{"compound": "ZrTi₄Co", "space_group": "P4/mmm", "method": "SevenNet-l3i5 (machine-learned potential)", "elastic tensor component C44 [GPa]": 22.37, "Poisson's ratio ν_H in the Hill approximation": 0.418, "speed of sound (longitudinal, polycrystalline) [km/s]": 5.479, "isotropic aggregate V_S [km/s]": 2.058, "Debye temperature from elastic constants [K]": 268.8}
{"compound": "Cs₂RuF₆", "space_group": "P3̄m1", "method": "PBEsol", "elastic tensor component C44 [GPa]": 8.39, "largest single-site spin moment (m_max) [μ_B]": 1.258, "Poisson's ratio ν_H in the Hill approximation": 0.314, "speed of sound (longitudinal, polycrystalline) [km/s]": 2.670, "isotropic aggregate V_S [km/s]": 1.391, "Debye temperature from elastic constants [K]": 175.4}
{"compound": "Sn₇SSe₅Te", "space_group": "R3m", "method": "PET-OMAD-S (machine-learned potential)", "elastic tensor component C44 [GPa]": 43.96, "Poisson's ratio ν_H in the Hill approximation": 0.311, "speed of sound (longitudinal, polycrystalline) [km/s]": 3.709, "isotropic aggregate V_S [km/s]": 1.941, "Debye temperature from elastic constants [K]": 216.8}
{"compound": "MgTiTe₂", "space_group": "P6₃/mmc", "system": "in the MgZrTe₂ lattice", "method": "PBEsol", "elastic tensor component C44 [GPa]": 34.75, "Poisson's ratio ν_H in the Hill approximation": 0.252, "speed of sound (longitudinal, polycrystalline) [km/s]": 4.069, "isotropic aggregate V_S [km/s]": 2.344, "Debye temperature from elastic constants [K]": 266.3}
{"compound": "Sc₄Ir₂Mg", "space_group": "R3̄m", "method": "PET-OMAD-S (machine-learned potential)", "elastic tensor component C44 [GPa]": 37.83, "Poisson's ratio ν_H in the Hill approximation": 0.381, "speed of sound (longitudinal, polycrystalline) [km/s]": 4.433, "isotropic aggregate V_S [km/s]": 1.943, "Debye temperature from elastic constants [K]": 243.9}
{"compound": "Ta₅Ir₄Pd", "space_group": "P4/mmm", "method": "PET-MAD-S 1.6 (machine-learned potential)", "elastic tensor component C44 [GPa]": 91.07, "Poisson's ratio ν_H in the Hill approximation": 0.325, "speed of sound (longitudinal, polycrystalline) [km/s]": 4.282, "isotropic aggregate V_S [km/s]": 2.180, "Debye temperature from elastic constants [K]": 288.6}
{"compound": "Ca₂Cu₂PAs", "space_group": "P6̄m2", "method": "PET-MAD-S 1.6 (machine-learned potential)", "elastic tensor component C44 [GPa]": 42.05, "Poisson's ratio ν_H in the Hill approximation": 0.212, "speed of sound (longitudinal, polycrystalline) [km/s]": 5.447, "isotropic aggregate V_S [km/s]": 3.292, "Debye temperature from elastic constants [K]": 405.5}
{"compound": "Hf3Fe4Sn", "space_group": "R-3m", "method": "MACE-MPA-0 (machine-learned potential)", "elastic tensor component C44 [GPa]": 81.63, "Poisson's ratio ν_H in the Hill approximation": 0.255, "speed of sound (longitudinal, polycrystalline) [km/s]": 4.599, "isotropic aggregate V_S [km/s]": 2.636, "Debye temperature from elastic constants [K]": 352.1}
{"compound": "MgBeSi₂As₄", "space_group": "I4̄", "method": "MACE-MPA-0 (machine-learned potential)", "elastic tensor component C44 [GPa]": 43.94, "Poisson's ratio ν_H in the Hill approximation": 0.303, "speed of sound (longitudinal, polycrystalline) [km/s]": 5.537, "isotropic aggregate V_S [km/s]": 2.945, "Debye temperature from elastic constants [K]": 350.9}
{"compound": "Zr6ZnBi2", "space_group": "P-62m", "method": "PET-MAD-S 1.6 (machine-learned potential)", "elastic tensor component C44 [GPa]": 55.43, "Poisson's ratio ν_H in the Hill approximation": 0.295, "speed of sound (longitudinal, polycrystalline) [km/s]": 4.399, "isotropic aggregate V_S [km/s]": 2.371, "Debye temperature from elastic constants [K]": 277.6}
{"compound": "TaNb₆WC₄", "space_group": "P3m1", "method": "PET-OMAD-S (machine-learned potential)", "elastic tensor component C44 [GPa]": 44.87, "Poisson's ratio ν_H in the Hill approximation": 0.343, "speed of sound (longitudinal, polycrystalline) [km/s]": 5.520, "isotropic aggregate V_S [km/s]": 2.697, "Debye temperature from elastic constants [K]": 378.0}
{"compound": "MnNiGa₄", "space_group": "P4/mmm", "method": "PET-OMat-S (machine-learned potential)", "elastic tensor component C44 [GPa]": 27.58, "Poisson's ratio ν_H in the Hill approximation": 0.324, "speed of sound (longitudinal, polycrystalline) [km/s]": 4.561, "isotropic aggregate V_S [km/s]": 2.328, "Debye temperature from elastic constants [K]": 315.7}
{"compound": "HfTi₂Ta₂N₅", "space_group": "R3̄m", "method": "PET-OMat-S (machine-learned potential)", "elastic tensor component C44 [GPa]": 169.4, "Poisson's ratio ν_H in the Hill approximation": 0.317, "speed of sound (longitudinal, polycrystalline) [km/s]": 6.262, "isotropic aggregate V_S [km/s]": 3.241, "Debye temperature from elastic constants [K]": 493.3}
{"compound": "InGa₂Al₃As₆", "space_group": "R3", "method": "GFN1-xTB (tight binding)", "elastic tensor component C44 [GPa]": 18.78, "Poisson's ratio ν_H in the Hill approximation": 0.327, "Vickers hardness (empirical model) [GPa]": 3.639, "speed of sound (longitudinal, polycrystalline) [km/s]": 4.445, "isotropic aggregate V_S [km/s]": 2.255, "Debye temperature from elastic constants [K]": 264.9}
{"compound": "Cd₄HgSTe₄", "space_group": "R3m", "method": "PBEsol", "elastic tensor component C44 [GPa]": 12.35, "Poisson's ratio ν_H in the Hill approximation": 0.354, "speed of sound (longitudinal, polycrystalline) [km/s]": 3.184, "isotropic aggregate V_S [km/s]": 1.513, "Debye temperature from elastic constants [K]": 159.2}
{"compound": "Y₂Rh₅P₂", "space_group": "P4/mmm", "method": "PBEsol", "elastic tensor component C44 [GPa]": 100.2, "Poisson's ratio ν_H in the Hill approximation": 0.277, "speed of sound (longitudinal, polycrystalline) [km/s]": 5.692, "isotropic aggregate V_S [km/s]": 3.163, "Debye temperature from elastic constants [K]": 419.0}
{"compound": "Pb4HgSeTe4", "space_group": "I4/mmm", "method": "GFN1-xTB (tight binding)", "elastic tensor component C44 [GPa]": 14.68, "Poisson's ratio ν_H in the Hill approximation": 0.292, "speed of sound (longitudinal, polycrystalline) [km/s]": 3.979, "isotropic aggregate V_S [km/s]": 2.157, "Debye temperature from elastic constants [K]": 233.1}
{"compound": "CdCrSi₄O₁₀", "space_group": "P4/ncc", "method": "HISS", "elastic tensor component C44 [GPa]": 20.43, "largest single-site spin moment (m_max) [μ_B]": 3.301, "Poisson's ratio ν_H in the Hill approximation": 0.350, "speed of sound (longitudinal, polycrystalline) [km/s]": 6.949, "isotropic aggregate V_S [km/s]": 3.336, "Debye temperature from elastic constants [K]": 478.9}
{"compound": "fcc elemental ruthenium", "method": "AM05", "elastic tensor component C44 [GPa]": 283.1, "Poisson's ratio ν_H in the Hill approximation": 0.246, "speed of sound (longitudinal, polycrystalline) [km/s]": 7.069, "isotropic aggregate V_S [km/s]": 4.105, "Debye temperature from elastic constants [K]": 572.5, "experiment": "Ru (P63/mmc): Debye temperature 600 K (0 K); Ru (hcp, P63/mmc): Poisson's ratio 0.25, longitudinal speed of sound 6530 m/s (293 K), transverse speed of sound 3740 m/s, or 3.74 km/s"}
{"compound": "cobalt(II) metaphosphate", "space_group": "P3̄1m", "method": "PBEsol", "remark": "not the ground state", "elastic tensor component C44 [GPa]": 70.97, "largest single-site spin moment (m_max) [μ_B]": 2.629, "Poisson's ratio ν_H in the Hill approximation": 0.268, "speed of sound (longitudinal, polycrystalline) [km/s]": 8.678, "isotropic aggregate V_S [km/s]": 4.888, "Debye temperature from elastic constants [K]": 791.0}
{"compound": "VPd", "space_group": "P4/mmm", "method": "PET-OMat-S (machine-learned potential)", "elastic tensor component C44 [GPa]": 113.7, "highest Γ-point phonon frequency of the simulation cell [1/cm]": 232.6, "Poisson's ratio ν_H in the Hill approximation": 0.283, "speed of sound (longitudinal, polycrystalline) [km/s]": 5.771, "isotropic aggregate V_S [km/s]": 3.173, "Debye temperature from elastic constants [K]": 435.1}
{"compound": "Fr2PdH4", "space_group": "I4/mmm", "method": "PET-MAD-S 1.6 (machine-learned potential)", "elastic tensor component C44 [GPa]": 3.59, "Poisson's ratio ν_H in the Hill approximation": 0.357, "speed of sound (longitudinal, polycrystalline) [km/s]": 1.778, "isotropic aggregate V_S [km/s]": 0.839, "Debye temperature from elastic constants [K]": 93.53}
{"compound": "Sr₄Au₃Sb", "space_group": "I4/mmm", "method": "PET-MAD-S 1.6 (machine-learned potential)", "elastic tensor component C44 [GPa]": 21.80, "Poisson's ratio ν_H in the Hill approximation": 0.250, "speed of sound (longitudinal, polycrystalline) [km/s]": 3.064, "isotropic aggregate V_S [km/s]": 1.768, "Debye temperature from elastic constants [K]": 190.2}
{"compound": "Nb₂MoWS₁₀", "space_group": "P4̄m2", "method": "PET-OMAD-S (machine-learned potential)", "elastic tensor component C44 [GPa]": 18.11, "Poisson's ratio ν_H in the Hill approximation": 0.334, "speed of sound (longitudinal, polycrystalline) [km/s]": 4.511, "isotropic aggregate V_S [km/s]": 2.255, "Debye temperature from elastic constants [K]": 259.8}